First-principles data

ωB97X-D3(BJ) gives gaseous SiHF2Cl⁺ (doublet, cation of: chlorodifluorosilane) a θ(F–Si–F) of 116 °, a min ∠F-Si-H of 117 ° and a largest angle subtended at Si by F and H of 118 °.